DFT results

| Crystal | Symmetry | System | Functional | Remark | Ionization potential [eV] |
|---|---|---|---|---|---|
| AgBiOSe | P4/nmm, tetragonal | (101) facet, film thickness 11.0 Å | r2SCAN+D3(BJ)-ATM | - | 5.06 |
| PbZnSeTe | P3m1, trigonal | freestanding sheet, 3 ML | r2SCAN+D3(BJ) | doubtful | 5.24 |